Ru2Si in Pnma, substitutional O (O_Ru) in the off-centre configuration, the 4c Ru site whose nearest neighbor is Si at 2.44 Å by PBEsol (remark: not checked against measurements) => E_f − E_f,min for O sites, Ru-rich limit bounded by zero native defect formation energy 0.78 eV, E_f − E_f,min for O sites, Si-rich limit bounded by zero native defect formation energy 0.20 eV, ΔE_f relative to the most stable O site (midpoint chemical potentials) 0.45 eV
Hf2Si in I4/mcm, interstitial O next to a vacancy of Hf by RPBE (remark: not checked against measurements) => E_f − E_f,min for O sites, Hf-rich limit bounded by zero native defect formation energy 4.14 eV, E_f − E_f,min for O sites, Si-rich limit bounded by zero native defect formation energy 2.04 eV, ΔE_f relative to the most stable O site (midpoint chemical potentials) 3.05 eV
Al5Mo in R-3c, complex of a vacant Mo site and O at an interstitial site (Va_Mo–O_i) by r²SCAN (remark: not checked against measurements) => E_f − E_f,min for O sites, Al-rich limit bounded by zero native defect formation energy 0.12 eV, E_f − E_f,min for O sites, Mo-rich limit bounded by zero native defect formation energy 2.85 eV, ΔE_f relative to the most stable O site (midpoint chemical potentials) 1.48 eV
Pd2Al3 in P-3m1, complex of a vacant Al site and O at an interstitial site (Va_Al–O_i), vacancy on the 1a Al site by RPBE (remark: not checked against measurements; a lower pair with a displaced host atom isn't counted; only metastable, as the same atoms are lower as a pair) => E_f − E_f,min for O sites, Pd-rich limit bounded by zero native defect formation energy 2.02 eV, E_f − E_f,min for O sites, Al-rich limit bounded by zero native defect formation energy 3.09 eV, ΔE_f relative to the most stable O site (midpoint chemical potentials) 2.36 eV